{"compound": "Ge3Si4", "space_group": "P1, no. 1", "system": "V(Si)^0 (site 2 of 8), Si-rich environment, 28 atoms per supercell", "method": "PET-OMAD-S (machine-learned potential)", "formation enthalpy [eV]": 2.52}
{"compound": "MgZnO2 (magnesium zinc oxide)", "space_group": "P3m1, no. 156", "system": "Mg(Zn)^0 (site 1 of 2), 32-atom supercell, referenced to the pure elements", "method": "PET-MAD-S 1.6 (machine-learned potential)", "formation enthalpy [eV]": -2.42}
{"compound": "Zn2InAl3O8 (zinc indium aluminum oxide)", "space_group": "P1, no. 1", "system": "V(O)^0 (site 5 of 8), 28-atom supercell, referenced to the pure elements", "method": "GGA-PBEsol", "formation enthalpy [eV]": 4.31}
{"compound": "CdI2-type platinum diselenide", "system": "V(Se)^0, -2% biaxial (0001) strain, 27-atom supercell, Se-rich conditions", "method": "GGA-PBE", "remark": "doubtful: it includes the strain energy of another functional's geometry", "formation enthalpy [eV]": 1.60}